Simulation summary

PBEsol on HSE06 geometries predicts that Ta on Ge's site in diamond-cubic Ge (Fd-3m) (at the measured lattice, charge -1, spin 1, about Td symmetry, nucleus: Ge with 4 Ge at 2.44 to 2.45 Å, 6.19 Å from the atom with the most spin, mean of 12 alike) (remark: the isotropic part lacks core polarization) has an isotropic component of the germanium-73 hyperfine tensor of -0.61 MHz and a uniaxial part (A∥ − A_iso)/2 of the Ge-73 hyperfine tensor of -0.10 MHz.

r²SCAN on HSE06 geometries gives As on Ge's site in rutile GeO2 (P42/mnm) (charge 0, spin 1/2, about D2h symmetry, nucleus: Ge with 6 O at 1.88 to 1.91 Å, 3.45 Å from the atom with the most spin, mean of 4 alike) (remark: this charge is never the stable one; the isotropic part lacks core polarization) an isotropic component of the germanium-73 hyperfine tensor of -20.6 MHz and a uniaxial part (A∥ − A_iso)/2 of the Ge-73 hyperfine tensor of -0.23 MHz.

HSE06 predicts that the (Ge_Zr–F_O) defect complex in m-ZrO2 (charge 0, spin 1/2, on the O site with 3 Zr at a mean 2.09 Å, about C1 symmetry, nucleus: Ge with 4 O at 1.83 to 2.23 Å, part of the defect and with the most spin) (remark: this charge is never the stable one; the isotropic part lacks core polarization) has an isotropic component of the germanium-73 hyperfine tensor of -1123 MHz and a uniaxial part (A∥ − A_iso)/2 of the Ge-73 hyperfine tensor of -14.1 MHz.

HSE06 predicts that Fe_Si in zinc-blende SiGe (an ordered alloy, charge 0, spin 2, about C3v symmetry, nucleus: Ge with 4 Si at 2.39 to 2.40 Å, 6.06 Å from the atom with the most spin, mean of 6 alike) (remark: the isotropic part lacks core polarization) has an isotropic component of the germanium-73 hyperfine tensor of -1.36 MHz and a uniaxial part (A∥ − A_iso)/2 of the Ge-73 hyperfine tensor of -0.24 MHz.

PBEsol on HSE06 geometries predicts that the (Ge_Al–Be_Al) defect complex in wurtzite AlN (charge -1, spin 1/2, about Cs symmetry, nucleus: Ge with 4 N at 1.95 to 2.00 Å, part of the defect and with the most spin) (remark: this charge is never the stable one; the isotropic part lacks core polarization) has an isotropic component of the germanium-73 hyperfine tensor of -461 MHz and a uniaxial part (A∥ − A_iso)/2 of the Ge-73 hyperfine tensor of -5.36 MHz.